Simulation summary

Crystal & System & Method & Remark & Result \\
\hline
nitrogen vacancy (V_N) in the vicinity of the Si3N4/GaN(1-100) interface & 2.5 Å into the amorphous Si3N4 from interface 2, at a site bonded to 3 Si & TASK & one site in one model; the same calculation in HSE06 missed its lab check & transition level above valence band of GaN (+1/0) 2.89 eV \\
an N vacancy near the interface of SiO2 on GaN(1-100) & 0.5 Å into the GaN from interface 1, at a site bonded to 3 Ga + 1 Si & HISS & one site in one model; a metastable level in HSE06; includes a wider rearrangement of the stack; the same calculation in HSE06 missed its lab check & transition level above valence band of GaN (+2/+1) 1.69 eV \\